Simulation summary

Q: What does TASK on r2SCAN geometries give for SiGe (F-43m) with Al replacing 0.926% of the Si atoms (2.2×10²⁰ cm⁻³) (chemically ordered alloy, periodic neutral impurities, r2SCAN lattice of the undoped host, spin-orbit coupling neglected) (remark: the same calculation in HSE06 missed its lab check)?
A: The optical m* for p-type carriers is 0.268 mₑ and the Drude plasma frequency is 1.06 eV.

Q: What does r²SCAN give for Si3Ge (P-4m2) doped with gallium to 3.8×10²⁰ cm⁻³ (1.04% of the silicon sites) (ordered alloy, periodic array of neutral dopants, site beside 2 Si and 2 Ge, at the undoped r2SCAN lattice, site symmetry mm2, no spin-orbit coupling) (remark: the same calculation in HSE06 missed its lab check; another form is close in energy, and other methods may prefer it)?
A: The optical m* for p-type carriers is 0.331 mₑ and the Drude plasma frequency is 1.25 eV.

Task: estimate the TASK on r2SCAN geometries result for Si3Ge (P-4m2) doped with boron to 7.5×10²⁰ cm⁻³ (2.08% of the silicon sites) (ordered alloy, periodic array of neutral dopants, site beside 4 Si, at the undoped r2SCAN lattice, site symmetry -42m, no spin-orbit coupling) (remark: the same calculation in HSE06 missed its lab check; another form is close in energy, and other methods may prefer it).
Answer: optical m* for p-type carriers 0.316 mₑ and Drude plasma frequency 1.81 eV

Task: estimate the r²SCAN result for 3C-SiC (space group F-43m) doped with 1.8×10²¹ cm⁻³ B occupying 3.7% of the Si sites (periodic dopants in charge state q = 0, undoped lattice parameters from r2SCAN, w/o SOC) (remark: the same calculation in HSE06 missed its lab check).
Answer: optical m* for p-type carriers 0.717 mₑ and Drude plasma frequency 1.86 eV

Task: estimate the LAK on r2SCAN geometries result for Si3Ge (P-4m2) doped with indium to 1.9×10²⁰ cm⁻³ (1.56% of the germanium sites) (chemically ordered alloy, periodic neutral impurities, r2SCAN lattice of the undoped host, spin-orbit coupling neglected) (remark: the same calculation in HSE06 missed its lab check; the mass is rough, as the band is strongly mixed).
Answer: optical m* for p-type carriers 0.359 mₑ and Drude plasma frequency 0.850 eV

Task: estimate the LAK on r2SCAN geometries result for diamond (Fd-3m) with B on 1.56% of the C sites (2.8×10²¹ cm⁻³) (periodic array of neutral dopants, at the undoped r2SCAN lattice, no spin-orbit coupling) (remark: the same calculation in HSE06 missed its lab check).
Answer: optical m* for p-type carriers 0.525 mₑ and Drude plasma frequency 2.70 eV

Q: What does r²SCAN give for GaN (space group P63mc) with 2.08% Cd occupancy of the Ga sites (9.2×10²⁰ Cd atoms per cm³) (periodic dopants in charge state q = 0, undoped lattice parameters from r2SCAN, w/o SOC) (remark: the same calculation in HSE06 missed its lab check; the mass is rough, as the band is strongly mixed)?
A: The optical m* for p-type carriers is 2.01 mₑ and the Drude plasma frequency is 0.793 eV.

Task: estimate the r²SCAN result for SiGe (F-43m) with B on 1.56% of the Ge sites (3.7×10²⁰ cm⁻³) (ordered alloy, periodic array of neutral dopants, at the undoped r2SCAN lattice, no spin-orbit coupling) (remark: the same calculation in HSE06 missed its lab check).
Answer: optical m* for p-type carriers 0.300 mₑ and Drude plasma frequency 1.30 eV

Q: What does r²SCAN give for 4H-SiC (space group P6₃mc) with 1.56% of the Si atoms replaced by B (7.6×10²⁰ cm⁻³) (charge-neutral periodic doping, hexagonal site bonded to 4 carbon atoms, cell fixed to the undoped r2SCAN lattice, dopant site symmetry 3m, no spin-orbit interaction) (remark: the same calculation in HSE06 missed its lab check; another form is close in energy, and other methods may prefer it)?
A: The optical m* for p-type carriers is 1.10 mₑ and the Drude plasma frequency is 0.972 eV.

Task: estimate the HSE06 on r2SCAN geometries result for Si3Ge (P-4m2) doped with gallium to 7.5×10²⁰ cm⁻³ (6.25% of the germanium sites) (chemically ordered alloy, periodic neutral impurities, r2SCAN lattice of the undoped host, spin-orbit coupling neglected) (remark: this method missed its lab check).
Answer: optical m* for p-type carriers 0.343 mₑ and Drude plasma frequency 1.74 eV

Task: estimate the r²SCAN result for Si3Ge (P-4m2) with Ga on 12.5% of the Ge sites (1.5×10²¹ cm⁻³) (ordered alloy, periodic array of neutral dopants, at the undoped r2SCAN lattice, no spin-orbit coupling) (remark: the same calculation in HSE06 missed its lab check).
Answer: optical m* for p-type carriers 0.372 mₑ and Drude plasma frequency 2.36 eV

Task: estimate the r2SCAN on r2SCAN+rVV10 geometries result for 2H-MoS2 (P63/mmc) with Nb on 2% of the Mo sites (3.7×10²⁰ cm⁻³) (bulk layered crystal, periodic array of neutral dopants, at the undoped r2SCAN+rVV10 lattice, no spin-orbit coupling) (remark: the same calculation in HSE06 missed its lab check).
Answer: optical m* for p-type carriers 0.800 mₑ and Drude plasma frequency 0.797 eV

Task: estimate the r²SCAN result for SiGe (F-43m) with In on 6.25% of the Ge sites (1.5×10²¹ cm⁻³) (ordered alloy, periodic array of neutral dopants, at the undoped r2SCAN lattice, no spin-orbit coupling) (remark: the same calculation in HSE06 missed its lab check).
Answer: optical m* for p-type carriers 0.352 mₑ and Drude plasma frequency 2.39 eV

Task: estimate the TASK on r2SCAN geometries result for diamond-structure Si (Fd-3m) in which B replaces 1.56% of the atoms (N_B = 7.7×10²⁰ cm⁻³) (periodic dopants in charge state q = 0, undoped lattice parameters from r2SCAN, w/o SOC) (remark: the same calculation in HSE06 missed its lab check).
Answer: optical m* for p-type carriers 0.333 mₑ and Drude plasma frequency 1.79 eV

Task: estimate the r²SCAN result for GaN (space group P63mc) with 1.39% Zn occupancy of the Ga sites (6.1×10²⁰ Zn atoms per cm³) (periodic dopants in charge state q = 0, undoped lattice parameters from r2SCAN, w/o SOC) (remark: the same calculation in HSE06 missed its lab check; the mass is rough, as the band is strongly mixed).
Answer: optical m* for p-type carriers 1.71 mₑ and Drude plasma frequency 0.701 eV

Q: What does TASK on r2SCAN geometries give for diamond-structure Si (Fd-3m) in which Al replaces 0.463% of the atoms (N_Al = 2.3×10²⁰ cm⁻³) (periodic dopants in charge state q = 0, undoped lattice parameters from r2SCAN, w/o SOC) (remark: the same calculation in HSE06 missed its lab check)?
A: The optical m* for p-type carriers is 0.315 mₑ and the Drude plasma frequency is 1.00 eV.